Computed values

Formula  Symmetry  Functional  Result
AlV8W3  R3m  r²SCAN  mean Bader basin volume (V) 11.8 Å³; mean Bader basin volume (W) 20.5 Å³; mean Bader basin volume (Al) 12.3 Å³
K3CmAs2S8  C2/c  r2SCAN+rVV10  mean Bader basin volume (K) 21.6 Å³; mean Bader basin volume (Cm) 19.3 Å³; mean Bader basin volume (As) 13.9 Å³; mean Bader basin volume (S) 32.4 Å³
NaIn5I6  C2/m  r2SCAN+rVV10  mean Bader basin volume (Na) 10.5 Å³; mean Bader basin volume (In) 32.2 Å³; mean Bader basin volume (I) 50.4 Å³
Ag2S2Se2SiSr  C2  r²SCAN  mean Bader basin volume (Ag) 21.3 Å³; mean Bader basin volume (Sr) 20.1 Å³; mean Bader basin volume (Si) 6.8 Å³; mean Bader basin volume (Se) 31.4 Å³; mean Bader basin volume (S) 28.2 Å³